Q: What does DFT (PBEsol) give for Ca2AgIn in Fm-3m?
A: The electronic density of states near the Fermi level (within about 0.2 eV) is 0.644 states/eV per atom, the average vF is 6.606 10⁵ m/s, the Voigt–Reuss–Hill shear modulus is 19.11 GPa, the E_Hill is 49.62 GPa, the c11 is 51.63 GPa and the c12 is 35.64 GPa.

Q: What does hybrid DFT (HSE06) give for the (110) face of V2Pt3 in I4/mmm (t_film = 5.7 Å) (remark: doubtful: it includes the strain energy of another functional's geometry)?
A: The surface energy γ is 2.73 J/m².